First-principles data

- AlGa4P4As (space group R3m): LDA E_f -0.42 eV per atom